Simulation summary

1. Cd3ZnS4 (Cm, no. 8): HSE06@PBE calculated minimum direct band gap 2.292 eV
2. Sn3N4 (I-43d, no. 220): GGA-PBEsol (remark: doubtful: the gap is so narrow that the bands may be inverted) conduction-band effective mass 0.09 m_0
3. SnGeS2Se2, sheet: GGA-PBE lattice parameter a 3.663 Å, lattice constant b 6.347 Å, nearest-neighbor distance averaged over all atoms 2.542 Å, thickness between the outermost atoms 3.212 Å
4. WMoO5 (I4mm, no. 107), at 8 GPa: MACE-MPA-0 (machine-learned potential) (remark: doubtful: it relaxed to a cell whose proportions differ from the given one's by over 8%) V/N 16.6 A^3/atom
5. Sn2SSe (P4/mmm, no. 123), +0.8% uniaxial strain along [100]: WC strain energy per atom 0.334 meV per atom, axial stress under uniaxial loading (tensile positive) 0.471 GPa
6. SnSi2C3 (Imm2, no. 44): GGA-PBEsol (remark: doubtful) ⟨ε∞⟩ 8.098, isotropically averaged refractive index n(λ → ∞) 2.846
7. TlYO3 (R32, no. 155): GGA-PBE V/N 15.0 A^3/atom
8. ZnCdS2 (P-4m2, no. 115), -1% biaxial strain in the (110) plane: SevenNet-l3i5 (machine-learned potential) V/N 22.9 A^3/atom
9. MoHfSnSe6 (P3m1, no. 156): LDA (remark: doubtful: it includes the strain energy of another functional's geometry) E_form -0.63 eV/atom
10. Sb2Te3 (C2/c), at 2 GPa: r²SCAN+rVV10 (remark: doubtful) DOS near EF (about ±0.2 eV) 0.360 states/eV per atom
11. CsCl-type RuSc, +3% biaxial strain in the (111) plane, other dimensions held: LDA (remark: without LO-TO splitting) ω_max(Γ) 210 cm-1
12. HgNa2I4 (I-4, no. 82), -2% biaxial strain in the (001) plane: r²SCAN+D3(BJ) calculated energy band gap 2.69 eV
13. CuW3Ti2 (C2, no. 5): GGA-PBE DOS near EF (about ±0.2 eV) 1.045 states/eV per atom
14. TiHfO4 (Cm, no. 8), +2% biaxial strain in the (010) plane: PW91 (remark: doubtful) conduction-band effective mass 5.07 m_0
15. AlAgZn2 (F-43m, no. 216): GGA-PBE V/N 16.4 A^3/atom
16. 4H-SiC (P63mc, no. 186), +3% biaxial strain in the (0001) plane: AM05 strain energy per atom 32.20 meV per atom, mean in-plane stress σ∥ (positive = tensile) 15.88 GPa
17. Pd6LiNa (C2/m, no. 12), +2% biaxial strain in the (001) plane, other dimensions held: PET-OMat-S (machine-learned potential) strain energy per atom 8.647 meV per atom, mean in-plane stress σ∥ (positive = tensile) 4.260 GPa
18. In2Cd3O6 (R3m, no. 160): GGA-PBEsol V/N 15.0 A^3/atom
19. IrNiC (Fdd2): GGA-PBE E_form 0.41 eV/atom
20. BiSbSe3, two-dimensional (2D) nanosheet: GGA-PBE ionization potential 5.69 eV
21. PtSn (P63/mmc), on the lattice of AuSn: r²SCAN DOS near EF (about ±0.2 eV) 0.416 states/eV per atom, mean Fermi velocity ⟨vF⟩ 9.112 10⁵ m/s
22. L10 NiCu (P4/mmm, no. 123), +3% uniaxial strain along [100]: r²SCAN lowest zone-center optical phonon frequency (negative if imaginary) 203.8 cm-1
23. Cd2SeSO8 (Amm2), +0.8% biaxial strain in the (001) plane: GLLB-SC direction-averaged hole mass mh (harmonic mean) 2.323 m_0
24. WMoS2Se2 (P-6m2), -1% biaxial strain in the (0001) plane: PBE+D3(BJ) (remark: without LO-TO splitting) ω_max(Γ) 460 cm-1
25. Ni6SbS2 (I4mm, no. 107): LDA ρ 7.939 g/cm^3, nearest-neighbor distance averaged over all atoms 2.245 Å, lattice parameter a 3.571 Å, lattice parameter c 17.65 Å, average distance from the S site to its first coordination shell 2.298 Å
26. CuCoFe2 (P2/m, no. 10): PET-OMat-S (machine-learned potential) E_form 0.11 eV/atom
27. In2AuSb2 (P-1, no. 2), -0.75% biaxial strain in the (001) plane: GGA-PBEsol lattice parameter a 6.452 Å, lattice constant b 6.506 Å, lattice parameter c 6.636 Å, ρ 9.143 g/cm^3, nearest-neighbor distance averaged over all atoms 2.852 Å, shortest bond length from In to its first coordination sphere 2.847 Å
28. Fe2Pt3Co3 (P4mm), +2.4% biaxial strain in the (001) plane: EAM (force field) V/N 12.3 A^3/atom
29. SnPbTe2 (P4/mmm, no. 123), +0.8% uniaxial strain along [001]: r²SCAN strain energy per atom 0.719 meV per atom, axial stress under uniaxial loading (tensile positive) 0.885 GPa
30. Ga2HfCo2 (I4/mmm, no. 139), +2% uniaxial strain along [001], other dimensions held: GGA-PBEsol (remark: doubtful) strain energy per atom 4.028 meV per atom
31. TiHfPb2O6 (P4mm, no. 99): MACE-MPA-0 (machine-learned potential) lowest zone-center optical phonon frequency (negative if imaginary) -93.03 cm-1
32. V2NiSr3O9 (P-3m1, no. 164): r²SCAN calculated Eg sampled on the k-grid (possibly larger than the full-zone gap, set to 0 when less than 0.1 eV) 1.42 eV